First-principles data

a freestanding (110)-oriented monoclinic Hf$_{0.5}$Zr$_{0.5}$O$_2$ (P21/c) thin film with a thickness of 8 cation layers (alternating Hf and Zr planes, 3 O adsorbed as peroxide on each surface per 38 Å² cell) was studied in r2SCAN+rVV10 (remark: not checked against measurements), where its average bond length of 3-fold coordinated O at the surface with the higher vacuum level equals 2.08 Å, its ⟨q$_{Bader}$⟩ of O bound to 3 cations at the higher-E$_{vac}$ surface equals -1.29 e, its mean bond length of peroxide O bound to 1 cation (at the face with the higher vacuum level) equals 2.03 Å, its mean Bader charge of peroxide O bound to 1 cation (at the face with the higher vacuum level) equals -0.56 e, its mean bond length of peroxide O bound to 2 cations (at the face with the higher vacuum level) equals 2.17 Å and its mean Bader charge of peroxide O bound to 2 cations (at the face with the higher vacuum level) equals -0.66 e.